DFT results

MgCu2SiSe4 [I-42m] by PET-OMat-S (machine-learned potential) → frequency of the lowest Γ-point optical mode (negative values denote imaginary frequencies) 59.91 cm⁻¹
Pt8Ni [I4/mmm] by MEAM (force field) → frequency of the lowest Γ-point optical mode (negative values denote imaginary frequencies) 101.6 cm⁻¹
ZrNiB$_{4}$ [Cmmm] by PET-OMat-S (machine-learned potential) → frequency of the lowest Γ-point optical mode (negative values denote imaginary frequencies) 149.3 cm⁻¹
TaWCo4 [P-3m1] by SevenNet-l3i5 (machine-learned potential) → frequency of the lowest Γ-point optical mode (negative values denote imaginary frequencies) 46.35 cm⁻¹